r²SCAN run on Cu2SnSe2S (space group Cmc21) finished: main component Vzz of the EFG tensor at Se = 30.2 ×10²¹ V/m², Se quadrupolar asymmetry parameter ηQ = 0.05, main component Vzz of the EFG tensor at S = -9.88 ×10²¹ V/m², S quadrupolar asymmetry parameter ηQ = 0.72, absolute value of the nuclear quadrupole coupling constant of sulfur = 16.6 MHz, highest-frequency S NQR line = 8.98 MHz
r2SCAN+U run on Li4FeSi2O7 (space group Cc) finished: density of states effective mass for electrons = 8.2 m0, effective density of states in the conduction band at 300 K = 5.9e+20 per cm³, splitting between the lowest CB and the next like-spin CB = 0.00 eV, ΔE from CBM to opposite-spin CBM = 0.09 eV, hole density-of-states effective mass = 21 m0, 300 K effective density of valence-band states NV = 2.4e+21 per cm³
HSE run on Rb2HgCl2F2 (space group I4/mmm) finished: computed Eg = 3.62 eV
r²SCAN run on SrCaPdGa (space group Amm2) finished: bare intraband plasma frequency ħω_p = 4.11 eV, smallest eigenvalue of the unscreened plasma frequency tensor = 2.40 eV, energy of the lowest-lying plasmon = 7.10 eV, plasmonic FOM (−Re ε/Im ε) at 633 nm = 0.65, fraction of incident sunlight absorbed by an opaque specimen = 38 %, light transmittance τv of a 10 nm layer = 38 %
r²SCAN run on NiCu intermetallic (space group P4/nmm) finished: bare intraband plasma frequency ħω_p = 6.49 eV, smallest eigenvalue of the unscreened plasma frequency tensor = 6.33 eV, energy of the lowest-lying plasmon = 4.85 eV, transparency window width above the plasmon energy = 0.00 eV, plasmonic FOM (−Re ε/Im ε) at 633 nm = 0.78, fraction of incident sunlight absorbed by an opaque specimen = 28 %
r2SCAN+rVV10 run on Ga6SnTe10 (gallium tin telluride) (space group C2), 119Sn Mössbauer spectrum finished: isomer shift at Sn nuclei (CaSnO3 or SnO2 standard) = 3.69 mm/s, QS(Sn) = -0.25 mm/s, main component Vzz of the EFG tensor at Sn = 2.98 ×10²¹ V/m², Sn quadrupolar asymmetry parameter ηQ = 0.22
HSE run on Tl4Ce3ScS8 (thallium cerium scandium sulfide) (space group R-3m) finished: computed Eg = 2.04 eV
r²SCAN run on CaSnB (calcium tin boride) (space group P-6m2) finished: interband ε2 at 0.5 eV = 0.00, interband ε2 at 0.75 eV = 0.01, interband ε2 at 1 eV = 1.4, interband ε2 at 1.25 eV = 11, interband ε2 at 1.5 eV = 6.8, interband ε2 at 2 eV = 4.7